Compound; Case; Theory; Remark; Result
a-InGaZnO₄ at a low density of 5.53 g/cm³; "O atom (bonded to 3 In; to 4 In without the defect; 2.37 Å from the defect) at an O vacancy holding two H (charge +2; as one H on metal and a hydroxyl; the missing O was bonded to 3 In and 1 Ga; nearest metals Ga at 1.9 Å, In at 2.3 Å, In at 2.4 Å, In at 2.6 Å and In at 3.5 Å)"; DFT (r2SCAN); "not checked against measurements; a learned potential made the glass; includes a lasting rearrangement of the glass; without the cell's charged background, about 0.2 eV higher per unit of positive charge; with the core hole its sign may differ"; "initial-state chemical shift of the O 1s binding energy from its mean in the defect-free film 0.01 eV; O 1s BE shift (initial state only, same atom, defective minus pristine) 0.17 eV"
dissociation of adsorbed CO₂ into adsorbed CO and O on the Co/Si-terminated CoSi₂(110) surface; -; optB88-vdW//rev-vdW-DF2; not checked against measurements; ΔrE for separately adsorbed species -1.75 eV